Simulation summary

Compound & Symmetry & Method & Bader partial charge averaged over Hf sites [e] & Bader partial charge averaged over Co sites [e] & Bader partial charge averaged over Zn sites [e] \\
\hline
orthorhombic HfCoZn$_{2}$ & Pmmn & DFT (r2SCAN) & 1.46 & -0.77 & -0.34 \\